Computed values

Crystal & System & Functional & Remark & Result \\
\hline
the reaction cyclo[CH(O)CHCHCHCH]* → cyclo[CCHCH(O)CHCH]* + H* on Ir(100) & - & harmonic transition-state theory on r²SCAN+rVV10//rev-vdW-DF2 & the same calculation in rev-vdW-DF2 missed its lab check on barriers & log10(k$_f$/s⁻¹) at 200 °C 5.6; log10(k$_f$/s⁻¹) at 300 °C 6.9; log10(k$_f$/s⁻¹) at 400 °C 7.9; log10(k$_{rev}$/s⁻¹) at 300 °C, per site at unit coverages 7.5 \\
the reaction CuI* + Al* → AlI* + Cu* on Al/Cu-terminated θ-CuAl2(101) & - & harmonic transition-state theory on rev-vdW-DF2 & this method missed its lab check on barriers & base-10 logarithm of the per-site forward rate constant in s⁻¹ at 200 °C and unit coverages 9.1; base-10 logarithm of the per-site forward rate constant in s⁻¹ at 300 °C and unit coverages 9.7; base-10 logarithm of the per-site forward rate constant in s⁻¹ at 400 °C and unit coverages 10.1; log10(k$_{rev}$/s⁻¹) at 300 °C, per site at unit coverages 10.5 \\
reaction Ru(tmm)(CO)3* → Ru(CO)3* + tmm* on Ru(10-15) precovered with 8.9 NH per nm² & 1.69 nm² cell, tmm: trimethylenemethane & harmonic transition-state theory on RPBE//rev-vdW-DF2 & no saddle, as the path falls straight to the products; may be too fast, as any rise to the separated fragments isn't counted; the reactant is unbound in this method, so this means little & log10(k$_f$/s⁻¹) at 200 °C 12.2; log10(k$_f$/s⁻¹) at 300 °C 12.4; log10(k$_f$/s⁻¹) at 400 °C 12.4 \\
SiHCl$_3$* dissociation to SiCl$_3$* and H* on the Ni/Si-terminated NiSi(111) surface at a preadsorbed CO coverage of 8.6 nm⁻² & supercell area of 1.16 nm² & harmonic transition-state theory on optB88-vdW//rev-vdW-DF2 & the same calculation in rev-vdW-DF2 missed its lab check on clean surfaces' barriers; the surface itself rearranges; may be too fast, as any rise to the separated fragments isn't counted & log10(k$_f$/s⁻¹) at 200 °C -9.4; log10(k$_f$/s⁻¹) at 300 °C -5.7; log10(k$_f$/s⁻¹) at 400 °C -3.2; log10 of the reactive sticking probability at 300 °C, assuming no blocking by the layer -17.5 \\